Calculated properties

We ran Hartree-Fock on F5FrMnTl [Pmmm, no. 47] and found that its V/N is 24 Å3/atom.
When Cd2Cl2O2Zn [C2/m, no. 12] is calculated with HSE06, the mass per unit volume is 5.221 g/cm3, the mean NN distance is 2.215 Å, the unit-cell edge length a is 12.21 Å, the b lattice parameter is 3.688 Å, the lattice parameter c is 6.395 Å and the conventional unit cell angle β is 119.7 deg.
We ran r2SCAN on Ge5Pb2SeTe6 [R3m, no. 160] (remark: doubtful: it includes the strain energy of another functional's geometry) and found that its formation energy is -0.2 eV atom⁻¹.
We ran PBEsol on Zr6RuRh [I4/mmm] and found that its formation energy is -0.4 eV atom⁻¹.
We ran PBEsol on KSTl [Pnma, no. 62] and found that its v_t (polycrystal) is 1.139 km/s and its elastic Debye temperature θ_D is 123.2 K.
When Cu3HgTe4 [P-43m, no. 215] is calculated with SevenNet-l3i5 (machine-learned potential), the G_Hill is 12.18 GPa, the aggregate Young's modulus Y (VRH) is 33.78 GPa, the elastic constant C11 is 61.81 GPa, the elastic constant C12 is 43.49 GPa, the elastic constant C44 is 14.74 GPa and the Poisson's ratio (Voigt–Reuss–Hill average) is 0.387.
When AgAuK2Se2 [C2/m, no. 12] is calculated with PBEsol, the bulk modulus B_0 is 16 GPa.
In the lab, SiC (P63mc) shows an electronic permittivity of 6.84 (2H, along c) and a refractive index of 2.6686 (2H, at 500 nm). In the lab, SiC (hexagonal (synthetic moissanite), P63mc) shows a size of the birefringence of 0.043 (single crystal, at 589 nm). We ran PBEsol on 2H-silicon carbide [P6_3mc, no. 186] (B4-type starting model) and found that its lowest zone-centre optic mode frequency (negative when imaginary) is 253.3 cm-1, its mean electronic dielectric constant ε_∞ is 7.145, its orientationally averaged refractive index in the long-wavelength limit is 2.673 and its extraordinary minus ordinary refractive index is 0.070.
When lithium cyanamide [I4/mmm, no. 139] ((001) in-plane biaxial strain of +1%, no out-of-plane cell relaxation) is calculated with PBEsol, the hole effective mass (harmonic mean over directions) is 1.122 m_e, the elastic strain energy is 0.502 meV per atom and the average in-plane stress (σ_xx + σ_yy)/2 (tensile > 0) is 0.902 GPa.
When C8H8OS2 [P-1] (+0.5% biaxial strain in the (001) plane) is calculated with HSE06+D3(BJ), the theoretical smallest direct gap is 2.861 eV, the elastic strain energy is 0.044 meV per atom and the average in-plane stress (σ_xx + σ_yy)/2 (tensile > 0) is 0.167 GPa.
When As2B7P6Sb [P3m1, no. 156] is calculated with MACE-MPA-0 (machine-learned potential), the formation energy is -0.2 eV atom⁻¹.
We ran optB88-vdW on FeIr2Zn [P4/mmm, no. 123] ((001) in-plane biaxial strain of +3%, no out-of-plane cell relaxation) and found that its electronic DOS in a window of about ±0.4 eV centered on the Fermi energy is 0.854 states/eV per atom and its highest spin magnetic moment among all atomic sites is 2.604 μB.